DFT results

With r2SCAN, we obtain for rhombohedral FHoO a shear modulus of 74.4 GPa, a Young's modulus of 193 GPa, a Poisson ratio of 0.30, a density of 8.66 g/cm³, a hydrostatic bulk modulus of 157 GPa and a universal anisotropy index of 0.59. When FHoO (phase not stated) is measured, the density is 8.4 g/cm³.
With r2SCAN, we obtain for triclinic B$_2$O$_5$Pb$_2$ (P1) a shear modulus of 28.2 GPa, a Young's modulus of 71.3 GPa, a Poisson ratio of 0.26, a density of 7.04 g/cm³, a hydrostatic bulk modulus of 47.8 GPa and a universal anisotropy index of 2.0.